* one Ag atom on free-standing pristine monolayer 1H-MoS2, at 2% biaxial tension, where it lands: r²SCAN+rVV10 (remark: the spin state depends on the k-mesh) Hirshfeld atomic spin moment, Ag 0.09 μB, total magnetization 1 μB
* lone Ag atom on a substrate-free pristine 1T-HfS2 single layer, adsorbed state, relaxed: r²SCAN+rVV10 (remark: the spin state depends on the k-mesh) Hirshfeld atomic spin moment, Ag 0.00 μB, total magnetization 1 μB